First-principles data

Formula & Symmetry & System & Functional & Result & lab value \\
\hline
MoHfI2Br5 & Pc, monoclinic & - & r2SCAN+U+rVV10 & crystallographic density D_x 4.68 g/cc; energy above the convex hull of competing phases 31 meV atom⁻¹ & - \\
Sr4Li3As3F2 & R3m, rhombohedral & - & r2SCAN & crystallographic density D_x 4.00 g/cc; energy above the convex hull of competing phases 46 meV atom⁻¹; cohesive energy per atom 3.78 eV/atom & - \\
La3Re2O10 & C2/m & - & PBE & crystallographic density D_x 7.70 g/cc; energy above the convex hull of competing phases -8 meV atom⁻¹; cohesive energy per atom 6.59 eV/atom & - \\
Gd2NH2 & P-3m1, trigonal & - & r2SCAN & crystallographic density D_x 8.24 g/cc; energy above the convex hull of competing phases -2 meV atom⁻¹; cohesive energy per atom 4.66 eV/atom; Fermi-level density of states 0.18 per eV per atom & - \\
ScY3O6 & P21/m, monoclinic & - & r2SCAN & crystallographic density D_x 4.78 g/cc; energy above the convex hull of competing phases 72 meV atom⁻¹; cohesive energy per atom 7.14 eV/atom & - \\
Fe3O4F & C2, monoclinic & - & r2SCAN+U & crystallographic density D_x 4.97 g/cc; energy above the convex hull of competing phases 67 meV atom⁻¹ & - \\
Na6AgCl8 & Fm-3m & - & r2SCAN & crystallographic density D_x 2.53 g/cc; cohesive energy per atom 3.08 eV/atom; Fermi-level density of states 0.418 per eV per atom & - \\
BaV(BO3)2 & R-3 & - & r2SCAN & crystallographic density D_x 4.31 g/cc; energy above the convex hull of competing phases 46 meV atom⁻¹; cohesive energy per atom 6.43 eV/atom & - \\
Sr2Sb3 & I4/mmm, tetragonal & - & r2SCAN & crystallographic density D_x 5.30 g/cc; energy above the convex hull of competing phases 109 meV atom⁻¹; cohesive energy per atom 3.10 eV/atom; Fermi-level density of states 0.47 per eV per atom & - \\
MoTlLiO4 & P63, hexagonal & - & r2SCAN & crystallographic density D_x 4.92 g/cc; energy above the convex hull of competing phases 2 meV atom⁻¹; cohesive energy per atom 4.94 eV/atom & - \\
BaSrMn4P4 & P4/mmm & - & r2SCAN & crystallographic density D_x 4.60 g/cc; energy above the convex hull of competing phases -7 meV atom⁻¹; cohesive energy per atom 4.05 eV/atom & - \\
Rb2Ba4S5 & P-3m1 & - & r2SCAN+rVV10 & crystallographic density D_x 3.97 g/cc; energy above the convex hull of competing phases 54 meV atom⁻¹; cohesive energy per atom 4.42 eV/atom & - \\
GaMn2ThGe & I4mm, tetragonal & - & r2SCAN & crystallographic density D_x 8.45 g/cc; energy above the convex hull of competing phases -3 meV atom⁻¹; cohesive energy per atom 4.35 eV/atom; Fermi-level density of states 0.49 per eV per atom & - \\
Rb3SeBr & R-3m, rhombohedral & - & r2SCAN & crystallographic density D_x 2.96 g/cc; energy above the convex hull of competing phases 48 meV atom⁻¹; cohesive energy per atom 2.72 eV/atom & - \\
silicon & I-42d, tetragonal & NSP calculation & PBE & crystallographic density D_x 2.58 g/cc; cohesive energy per atom 4.35 eV/atom & Si (diamond, Fd-3m): cohesive energy = 4.722 eV per atom (atomization energy); Si (phase not stated): density = 2.33 g/cm³ (p+ diffused layer) \\
Os2BaSi2 & I4/mmm, tetragonal & - & r2SCAN & crystallographic density D_x 9.31 g/cc; energy above the convex hull of competing phases 78 meV atom⁻¹; cohesive energy per atom 5.95 eV/atom; Fermi-level density of states 0.38 per eV per atom & - \\
CdMn4O5 & I4/m & - & r2SCAN+U & crystallographic density D_x 6.00 g/cc; energy above the convex hull of competing phases 19 meV atom⁻¹ & - \\
MoB2 & P63/mmc & - & r2SCAN & crystallographic density D_x 6.84 g/cc; energy above the convex hull of competing phases 105 meV atom⁻¹; cohesive energy per atom 6.35 eV/atom; Fermi-level density of states 0.17 per eV per atom & MoB2 (AlB2 type, P6/mmm): density = 7780 kg/m³; MoB2 (phase not stated): cohesive energy = 446.1 kcal/mol (derived from formation enthalpy at 298 K) \\
beryllium arsenide & I41/acd, tetragonal & - & r2SCAN+rVV10 & crystallographic density D_x 3.99 g/cc; energy above the convex hull of competing phases -29 meV atom⁻¹; cohesive energy per atom 3.73 eV/atom & - \\
CoAgK2F6 & P21/c, monoclinic & - & r2SCAN+rVV10 & crystallographic density D_x 4.22 g/cc; energy above the convex hull of competing phases -9 meV atom⁻¹; cohesive energy per atom 3.96 eV/atom & - \\
VCrO3 & R32, rhombohedral & - & r2SCAN+U & crystallographic density D_x 5.04 g/cc; energy above the convex hull of competing phases 12 meV atom⁻¹ & - \\
ZrK2Ge2O7 & C2/c, monoclinic & - & r2SCAN & crystallographic density D_x 4.08 g/cc; energy above the convex hull of competing phases -43 meV atom⁻¹; cohesive energy per atom 5.35 eV/atom & - \\
Ga2CaGe2 & I4/mmm, tetragonal & - & r2SCAN & crystallographic density D_x 5.08 g/cc; cohesive energy per atom 3.32 eV/atom; Fermi-level density of states 0.35 per eV per atom & - \\
Ga2CoMn4V & R3m, rhombohedral & - & r2SCAN & crystallographic density D_x 7.23 g/cc; cohesive energy per atom 3.69 eV/atom; Fermi-level density of states 0.54 per eV per atom & - \\